{"compound": "La2YLuO6", "space_group": "P21/c", "system": "neutral O vacancy (site 3 of 3), 40-atom cell", "method": "r2SCAN+D3(BJ)", "computed widest gap near the Fermi level [eV]": 2.962, "computed gap between filled and empty levels [eV]": 1.391}